Hf2RbSe6 (space group Immm) by r²SCAN+rVV10 → ρ 6.70 g cm⁻³, energy above the convex hull of competing phases 14 meV atom⁻¹, cohesive energy Ec 4.69 eV per atom, density of states at the Fermi level 0.07 per eV per atom